Simulation summary

1. bare In<sub>0.5</sub>Ga<sub>0.5</sub>As (110) substrate, surface Ga atom (bonded to 3 As, and to F of the adsorbate; 0.5 Å below the adsorbate-free surface's top heavy atom) beside reacted SF6 (split into F3S (with no bond to the surface), F (on In), F (on As) and F (on Ga)), surface concentration Γ = 0.69 nm⁻²: r2SCAN+rVV10 (remark: the alloy is an ordered stand-in; other products may be lower) length of the shortest gallium–arsenic bond 2.43 Å, largest bonded Ga–As distance 2.52 Å, length of the Ga-F bond to the adsorbed species 1.87 Å